Calculated properties

We ran r2SCAN on the Ga–Al complex (Ga_Si–Al_Si) in silicon (Si) (charge state 0) (remark: such values missed their lab check; one k-point can split like atoms by about 0.3 eV; the frozen core may make Si's shifts 10 to 20% too large) and found that its Si 2p BE(defective) − BE(pristine), initial state only, 2-atom mean for the higher-valued of 2 kinds of site at 4.9 Å from the defect centre is 0.09 eV.

We ran r2SCAN on the Ge–As complex (Ge_Si–As_Si) in alpha-quartz silicon dioxide in P3221 (charge state -1) (remark: such values missed their lab check) and found that its initial-state Si 2p core-level shift (CLS, binding-energy scale) from pristine bulk for one atom in the shell 4.3 Å from the defect center, higher in value of the shell's 2 site classes is -0.61 eV, its oxygen 1s initial-state core-level shift (CLS) in binding energy with respect to the pristine crystal, for the one atom with the lower value among 2 inequivalent types 4.5 Å from the center of the defect is -0.99 eV, its initial-state O 1s core-level shift (CLS, binding-energy scale) from pristine bulk for one atom in the shell 4.5 Å from the defect center, higher in value of the shell's 2 site classes is -0.79 eV and its initial-state O 1s core-level shift ΔE_B with respect to the perfect crystal for the atom at 4.6 Å from the defect centre is -1.00 eV.

When the vacancy–Al complex (V_C–Al_Si) in 4H-silicon carbide (4H structure, net charge +1, at the C position with 4 Si atoms 1.89 Å away and the Si position with 4 C atoms 1.88 to 1.89 Å away) is calculated with r2SCAN (remark: such values missed their lab check; the frozen core may make Si's shifts 10 to 20% too large), the Si 2p binding-energy shift from the defect-free crystal in the initial-state approximation (average of 3 atoms 2.5 Å from the defect center) is 1.04 eV and the Si 2p binding-energy shift from the defect-free crystal in the initial-state approximation (average of 3 atoms 3.8 Å from the defect center) is 0.22 eV.